Measurements on CdN6 (phase not stated) find a density of 3.24 g/cm³ (orthorhombic). According to r2SCAN, CdN₆ (C2, no. 5) has a D_calc of 3.302 g/cc, an average nearest-neighbor distance ⟨d_NN⟩ of 1.321 Å, an a of 13.89 Å, a lattice constant b of 5.365 Å, a lattice parameter c of 5.418 Å and a β (conventional cell) of 101.8 °.
According to PBEsol, CsCl-type TmAu has a net magnetic moment μ of 0.65 Bohr magnetons per atom.
According to LDA, a neutral Pt interstitial in PtAu4 (I4/m) (30-atom cell, Pt-rich) (remark: doubtful: it includes the strain energy of another functional's geometry) has a formation energy E_f of 2.99 eV.
According to LDA, a 2D sheet of Hf₂ZrSnS₈ (C2/m, no. 12) (layer count 1) has an ionization potential (IP) of 6.60 eV.
At the r2SCAN level, the Zn_Ni defect in Ba₆NiCu (P3̄1c, no. 163) (1-in-4 replacement) shows a DOS within ~0.4 eV of E_F of 1.043 states/eV per atom.
According to PBEsol, InAl₂P₂Sb (Imm2, no. 44) (remark: without LO-TO splitting) has a top zone-centre optical mode of 400 cm⁻¹.
At the AM05 level, the Al_In defect (site 1 of 3) in ScIn₃GaN₅ (R3m, no. 160) (1-in-9 replacement) (remark: doubtful: it includes the strain energy of another functional's geometry) shows a ΔE_sub of -2.78 eV.
At the r2SCAN level, a (100) slab of HfZrSn₂S₈ (thickness ≈ 12 Å) shows an electron affinity (EA) of 5.49 eV.
At the HSE06 level, baddeleyite (ZrO₂) shows a shortest interatomic contact of 2.046 Å.
According to PBEsol, the Csᵢ⁰ defect in Cs₂PdSeTe (Imm2, no. 44) (pure-element reservoirs, 35-atom supercell) has a formation energy E_f of 1.21 eV.
According to HISS, the (100) surface of MgLa2Y (I-4m2) (7.4 Å film) has a DOS within ~0.2 eV of E_F of 1.019 states/eV per atom.
At the r2SCAN level, VTa₂Si₂ (P4/mbm, no. 127) shows a DOS within ~0.4 eV of E_F of 0.572 states/eV per atom.
According to LDA, the (010) SnGeTe₃ surface (Ima2, no. 46) (slab thickness = 18.9 Å) (remark: doubtful) has a DOS within ~0.2 eV of E_F of 0.208 states/eV per atom.
At the r2SCAN level, the (001) CrNiP surface (Pnma, no. 62) (slab thickness = 10.0 Å) (remark: not the ground state; doubtful) shows a surface energy γ of 1.87 J m⁻².
At the MGGAC level, a (110) film of Ir2Co (about 9 Å thick ({100} on the underlying cubic axes), with Rh for the outermost Co) shows a DOS within ~0.2 eV of E_F of 0.990 states/eV per atom, a spin polarisation in the vicinity of the Fermi level of -5.50 % and a largest single-site spin moment (m_max) of 2.078 Bohr magnetons.
At the r2SCAN level, the Hg_Al defect (site 3 of 4) in Ga₄Al₄N₇As (Cm, no. 8) (x_Hg = 12.5%) shows an a of 22.41 Å, a lattice constant b of 3.208 Å, a lattice parameter c of 5.775 Å, a mean distance between the dopant and its 3 nearest neighbours of 2.193 Å and a lattice volume change on a per-atom basis of 3.185 %.